Calculated properties

Calculations on P on the O site (P_O) (site 3 of 5) in coesite (SiO₂) in No. 15 (1 in 16) with DFT (PBE) yield a calculated width of the largest electronic gap close to EF of 1.996 eV and a calculated energy separation between the highest filled and lowest empty states of 1.110 eV. Measurements on undoped SiO2 (phase not stated) find a band gap of 9.0 eV (300 K).
With DFT (PBE), we obtain for orthorhombic Ba₄SnPbO₈ in No. 65 a static dielectric constant κ of 28.